{"compound": "CaTlInBr4", "space_group": "Cm, #8", "method": "r²SCAN+rVV10", "hole eff. mass (directional harmonic avg.) [m_e]": 1.541, "energy relative to the composition-weighted average of CaTl2Br4 and CaIn2Br4 in their C2/m forms [meV per atom]": 1.690}
{"compound": "K2S2O5", "space_group": "P2_1/m, #11", "system": "(001)-plane biaxial strain: -2.25%", "method": "SOGGA", "remark": "without LO-TO splitting", "top zone-centre optical mode [cm^-1]": 1141}
{"compound": "MgNi2In", "space_group": "P4/mmm", "method": "WC", "remark": "doubtful: it includes the strain energy of another functional's geometry", "structural energy difference relative to the Fm-3m form [meV per atom]": 20.69}
{"compound": "Ru3P2", "space_group": "P-3m1", "method": "HSE06", "mean atomic volume [Å³/atom]": 13.5}